{"compound": "SrBiAsO6", "space_group": "P312", "method": "HSE06", "calculated VBM–CBM gap [eV]": 3.40}
{"compound": "ZrPdAuSn", "space_group": "F-43m", "method": "RPA@r2SCAN", "E_f [eV per atom]": -0.59}
{"compound": "In4GaAs4Sb", "space_group": "R3m", "method": "AM05", "calculated VBM–CBM gap [eV]": 0.00}
{"compound": "Hf5ZrGa2N2", "space_group": "Amm2", "system": "on the lattice of ZrV5Ga2N2", "method": "r²SCAN", "density of states N(E) averaged over approximately EF ± 0.2 eV [states/eV per atom]": 0.511}